thermal ALD of Rh on Rh(111) from Rh(CH2CHCHCH2)Cp, then O2, then CH3OH, doses: 10 Pa for 2 s then 100 Pa for 10 s then 100 Pa for 10 s, with 5 s purges
functional: a mean-field microkinetic model on RPBE//rev-vdW-DF2 (worse than guessing on published processes)
remark: this model missed its lab check; the precursor already loosens a ligand as it lands; the model has no sink for the precursor's carbon, so any that stays limits growth; self-limited growth, with solid C favoured
net GPC (Rh, 200 °C): 0.71 atoms/nm²